1. CsKAgBiBr₆ in F4̄3m, no. 216, +0.75% biaxial strain in the (110) plane: PET-MAD-S 1.6 (machine-learned potential) E(ε) − E(0) -0.429 meV per atom, average of the two in-plane principal stresses (tension taken as positive) 0.126 GPa